{"formula": "Al₄CoEu₂Ge₂", "sg": "I4/mmm, #139", "xc": "DFT-r2SCAN", "Eu 5d electron count per atom (filled states)": 1.8, "DOS-weighted average of E − EF over occupied Eu 5d states [eV]": -2.94, "Eu 4f electron count per atom (filled states)": 6.8, "DOS-weighted average of E − EF over occupied Eu 4f states [eV]": -0.41, "Co 3d electron count per atom (filled states)": 8.1, "DOS-weighted average of E − EF over occupied Co 3d states [eV]": -1.59}
{"formula": "GaZr₂Ge₃", "sg": "Amm2, #38", "xc": "DFT-r2SCAN", "Ge 4s electron count per atom (filled states)": 1.3, "DOS-weighted average of E − EF over occupied Ge 4s states [eV]": -8.70, "Ge 4p electron count per atom (filled states)": 2.7, "DOS-weighted average of E − EF over occupied Ge 4p states [eV]": -3.26}
{"formula": "MnCuP₂O₇", "sg": "C2, #5", "xc": "r2SCAN+U", "Cu 3d electron count per atom (filled states)": 9.2, "occupied Cu 3d band center relative to the valence band maximum [eV]": -2.38, "Mn 3d electron count per atom (filled states)": 5.1, "occupied Mn 3d band center relative to the valence band maximum [eV]": -2.50, "P 3p electron count per atom (filled states)": 0.9, "occupied P 3p band center relative to the valence band maximum [eV]": -6.63}
{"formula": "Ga₃V₇H₂", "sg": "Cmmm, #65", "xc": "DFT-r2SCAN", "H 1s electron count per atom (filled states)": 1.1, "DOS-weighted average of E − EF over occupied H 1s states [eV]": -7.71}
{"formula": "C₁₀H₁₂O₂", "sg": "P1̄, #2", "xc": "r2SCAN+rVV10", "C 2p electron count per atom (filled states)": 2.9, "occupied C 2p band center relative to the valence band maximum [eV]": -3.64, "H 1s electron count per atom (filled states)": 0.6, "occupied H 1s band center relative to the valence band maximum [eV]": -5.06, "O 2p electron count per atom (filled states)": 4.7, "occupied O 2p band center relative to the valence band maximum [eV]": -3.39}
{"formula": "MoSc₃O₇", "sg": "C222₁, #20", "xc": "r2SCAN+U", "Sc 3d electron count per atom (filled states)": 1.1, "occupied Sc 3d band center relative to the valence band maximum [eV]": -3.62, "Mo 4d electron count per atom (filled states)": 3.4, "occupied Mo 4d band center relative to the valence band maximum [eV]": -4.98, "O 2p electron count per atom (filled states)": 4.9, "occupied O 2p band center relative to the valence band maximum [eV]": -3.43}
{"formula": "AlPdIrTi", "sg": "I4̄m2, #119", "xc": "DFT-r2SCAN", "Al 3p electron count per atom (filled states)": 2.4, "DOS-weighted average of E − EF over occupied Al 3p states [eV]": -4.02}
{"formula": "La2CuGeN", "sg": "P21/m", "xc": "DFT-r2SCAN", "La 5d electron count per atom (filled states)": 1.8, "DOS-weighted average of E − EF over occupied La 5d states [eV]": -2.46, "La 4f electron count per atom (filled states)": 0.2, "DOS-weighted average of E − EF over occupied La 4f states [eV]": -2.04, "Cu 3d electron count per atom (filled states)": 9.6, "DOS-weighted average of E − EF over occupied Cu 3d states [eV]": -3.41}